Computed values

TiSi₂ in Fddd, orthorhombic (C54, lattice parameters b < a < c, under purely uniaxial tensile stress in the [011] direction) was studied in r2SCAN (remark: past the first instability in r2SCAN), where its transverse strain perpendicular to the loading direction and to [100] at 12.5% tensile strain equals -3.3 %, its transverse strain perpendicular to the loading direction and to [100] at 15% tensile strain equals -3.8 %, its transverse strain perpendicular to the loading direction and to [100] at 17.5% tensile strain equals -4.4 % and its transverse strain perpendicular to the loading direction and to [100] at 20% tensile strain equals -4.9 %.
A Sn substitutional on Hf in m-HfO₂ (spin magnetic moments of 1 and 0 μB in charge states -1 and -2, respectively) was studied in r2SCAN (remark: one charge is never the lowest (negative U)), where its mass-weighted structural difference ΔQ = (Σ m_i ΔR_i²)^½ between charge states -1 and -2 equals 2.00 amu^½ Å and its peak atomic displacement for the -1/-2 charge-state pair equals 0.18 Å.
A C atom (bonded to 3 H and O) of intact adsorbed SiMe3(OMe) on clean (111) surface of copper (θ = 1.14 nm⁻²) was studied in RPBE ΔSCF on r²SCAN+rVV10 geometries (remark: not checked against measurements), where its core-level C 1s binding-energy shift (relative to C bonded to 3 H and O in gaseous SiMe3(OMe), after adding the adsorbate-free surface's work function) equals -1.28 eV.
H out-diffusion at the Al/Rh-terminated RhAl(110) surface (θ_H = 1.3 nm⁻², IS: lowest subsurface minimum at depth ≤ 2.15 Å, FS: lowest on-surface minimum) was studied in RPBE on rescaled rev-vdW-DF2 geometries (remark: not checked against measurements), where its overall classical barrier height (ZPE excluded) equals 0.02 eV.
Within scalar-relativistic r²SCAN, a pair of neutral O and Cd atoms in vacuum (stationary Cd atom bombarded by O at the stated lab energy, classical treatment, repulsive wall only, lowest state found) (remark: not checked against measurements) is found to have a nuclear contribution to the stopping cross section at 114 eV of 71.2 eV Å², a nuclear contribution to the stopping cross section at 343 eV of 127 eV Å², a nuclear contribution to the stopping cross section at 1142 eV of 213 eV Å² and a nuclear contribution to the stopping cross section at 3427 eV of 293 eV Å².
Within r2SCAN, polar orthorhombic (Pca21) Hf0.5Zr0.5O2 with Er on 6.25% of the cation sites and compensating vacancies on 1.56% of the O sites ((001) film at 0% biaxial strain, one quasi-random Hf15Zr15Er2O63 cell) (remark: not checked against measurements) is found to have a unit-cell edge length a of 5.277 Å, a lattice parameter b of 5.065 Å and a lattice constant c of 5.105 Å.
Within ωB97M-V//ωB97X-D3(BJ), gaseous IrOCl3 (name: trichlorooxoiridium) is found to have a spin multiplicity of the ground state of 1.
Within transition-state theory on rev-vdW-DF2//r²SCAN+rVV10, the reaction O-H* + HfCl4 → O-HfCl3* + HCl at a full inhibitor layer of 1,2,4-triazole (bound by triazole + OH* → C2H2N3* + H2O; 3.4 per nm²), less one molecule per cell, on amorphous SiO₂ with 4.1 OH/nm² (supercell area 1.45 nm², p_gas = 10 Pa) (remark: not checked against measurements; one patch of a glass that a learned potential made; the slab has a lower form; with estimated vibrations) is found to have an Arrhenius activation energy of the reaction from the adsorbed state at 250 °C of 0.80 eV, a log10 of the surface reaction rate constant relative to the adsorbed state, k in s⁻¹, T = 250 °C of 5.4, a log10 of the back-reaction rate constant in s⁻¹ at 250 °C of 6.1, a −k_B d ln k_des/d(1/T) of the gaseous product at 250 °C of 0.32 eV, a lg(k_des/s⁻¹) for gaseous product desorption, T = 250 °C of 12.5 and a log10 of the reaction probability at 250 °C of -0.1.
Within HSE06, the complex formed by substitutional S and O at an interstitial site in Si (charge +1, spin 1/2, about C1 symmetry, nucleus: O with 2 Si at 1.60 to 1.64 Å, part of the defect, 3.88 Å from the atom with the most spin) is found to have a ¹⁷O hyperfine coupling (A_xx + A_yy + A_zz)/3 of -0.46 MHz, an axial component of the ¹⁷O hyperfine tensor, (A∥ − A_iso)/2 of -0.48 MHz, a ¹⁷O quadrupole coupling constant of -5.17 MHz, an EFG asymmetry parameter η of 0.32, a net spin within the atom's Voronoi cell of 0.004 electrons and a l = 1 component of the spin population in the atom's PAW sphere of 0.002 electrons.
the reaction Ru(dmbd)(CO)3* + O* → Ru(CO)3* + CH3C(CH2)C(CH2)(CH3)O* on Ru(0001) (dmbd: 2,3-dimethylbutadiene) was studied in rev-vdW-DF2 (remark: this method puts whole depositions too far uphill; a ligand is bound by another atom than usual), where its ΔE of reaction with adsorbates at infinite separation equals 0.79 eV.
Within RPBE//rev-vdW-DF2, the surface reaction CH₃NH_ads → CH₃N_ads + H_ads on Ti₅Si₃(0001), Si/Ti termination (remark: not checked against measurements; its magnetic state may differ from rev-vdW-DF2's; the program warned about an electronic state) is found to have a ΔE of reaction with adsorbates at infinite separation of -1.72 eV.
cleavage of fluorine from surface-bound SiF₂I, with SiFI and F both staying adsorbed, on NiSi₂(111) terminated by silicon was studied in optB88-vdW//rev-vdW-DF2 (remark: not checked against measurements), where its ΔE of reaction with adsorbates at infinite separation equals 0.16 eV.
the gas-phase dissociative ionization e⁻ + C2H5I → C2H5 + I⁺ + 2 e⁻ (parent molecule: iodoethane) was studied in PBE0-D3(BJ)//ωB97X-D3(BJ), where its 0 K thermochemical limit for the reaction equals 12.69 eV.
Within r2SCAN, a Zn atom (bonded to 5 O; 3.91 Å from the defect) at an O vacancy holding two H (charge 0; as two H on metals; the missing O was bonded to 3 In and 1 Ga; nearest metals Ga at 1.7 Å, In at 2.1 Å, In at 2.3 Å, In at 2.6 Å and Zn at 3.4 Å) in InGaZnO₄ with an amorphous structure (remark: such values missed their lab check; a learned potential made the glass) is found to have a zinc-67 quadrupolar coupling C_Q of 13.4 MHz and an EFG asymmetry parameter η of 0.70.
Within PBE0-D3(BJ)//ωB97X-D3(BJ), the gas-phase electron-impact dissociative ionization Re(OH) + e⁻ → Re⁺ + OH + 2e⁻ (remark: not checked against measurements; includes a large, rough spin-orbit shift) is found to have a 0 K thermochemical limit for the reaction of 11.10 eV.
the solute C₄H₅NO₂ in liquid H2O (singlet, protonated at amide N; ligand, in any protonation state: succinimidate) was studied in B3LYP-D4/C-PCM with no outer waters, where its largest harmonic wavenumber equals 3556 cm⁻¹.
An H atom (of a hydroxyl; nearest O at 0.990 and 1.77 Å; its O has Zn at 1.92 Å (which has 4 O), In at 2.18 Å (5 O)) at interstitial H (charge +1; as a hydroxyl; nearest metals Zn at 2.4 Å, In at 2.5 Å, Ga at 2.5 Å, Ga at 2.5 Å and Zn at 2.6 Å) in non-crystalline In–Ga–Zn oxide with [In]:[Ga]:[Zn] = 2:1:2 was studied in r2SCAN (remark: such values missed their lab check, which had only other elements; a learned potential made the glass), where its C_Q(²H) equals 0.216 MHz and its EFG asymmetry parameter η equals 0.02.
RuO4 adsorbed on amorphous Si₂N₂O (1.7 NH₂/nm², 3.4 OH/nm², 3.4 NH/nm²) (lateral cell area: 1.18 nm²) was studied in transition-state theory on HSE06-D3(BJ)//r²SCAN+rVV10 (remark: not checked against measurements; an electron probably moves on adsorption; one patch of a glass that a learned potential made; the slab has a lower form), where its molecular desorption activation energy from the local Arrhenius slope at 250 °C equals 0.44 eV, its log10(k_des/s⁻¹) for molecular desorption at 150 °C equals 10.0, its log10(k_des/s⁻¹) for molecular desorption at 250 °C equals 11.0, its log10(k_des/s⁻¹) for molecular desorption at 350 °C equals 11.7 and its log10(k_des/s⁻¹) for molecular desorption at 450 °C equals 12.2.
Within ωB97M-V//ωB97X-D3(BJ), gaseous HfCp(OH) (name: (cyclopentadienyl)(hydroxo)hafnium) (remark: not checked against measurements; spin-contaminated) is found to have a VIE of 6.39 eV, an adiabatic ionization potential of 6.10 eV, a vertical first electron affinity of 0.17 eV, an adiabatic electron affinity EA_ad of 0.19 eV and a first VDE of the corresponding monoanion of 0.20 eV.
Within ωB97M-V//ωB97X-D3(BJ), the silyl-transfer reaction SiF₄ + Si₂H₆ → SiH₃SiF₃ + SiH₃F in the gas phase (remark: not checked against measurements) is found to have an enthalpy of reaction at 298 K of 26.7 kJ mol⁻¹, a Gibbs free energy of the products relative to the reactants at 100 °C and 1 bar of 19.4 kJ mol⁻¹, a Gibbs free energy of the products relative to the reactants at 200 °C and 1 bar of 18.0 kJ mol⁻¹, a Gibbs free energy of the products relative to the reactants at 300 °C and 1 bar of 16.6 kJ mol⁻¹ and a Gibbs free energy of the products relative to the reactants at 400 °C and 1 bar of 15.3 kJ mol⁻¹.
the gas-phase dissociation SnMeCl → SnMe + Cl was studied in CCSD(T)//ωB97X-D3(BJ) (remark: not checked against measurements), where its bond dissociation energy at 0 K equals 3.96 eV.
gaseous B(tBu)Cl2 (name: (tert-butyl)dichloroborane) was studied in PBE0-D3(BJ)//ωB97X-D3(BJ), where its VIE equals 10.26 eV and its adiabatic ionization potential equals 9.42 eV.
a 4-atom tantalum nucleus on the surface of monolayer MoS₂ (most stable cluster geometry obtained, surface reaction not included) was studied in r²SCAN+rVV10 (remark: this method missed its lab check; a much lower form may have been missed; rests on an intact structure that is metastable against reacting with the surface), where its fragmentation energy into adsorbed clusters of 2 and 2 atoms equals 6.33 eV.
gaseous HfCl2(OiPr)⁻ (singlet, anion of: dichloro(isopropoxo)hafnium) was studied in ωB97X-D3(BJ), where its centre-to-ligand Hf–Cl distance equals 2.407 Å, its Hf–O distance equals 1.921 Å, its Cl–Hf–Cl interatomic angle equals 129 °, its min ∠Cl-Hf-O equals 115 ° and its θ_max(Cl–Hf–O) equals 116 °.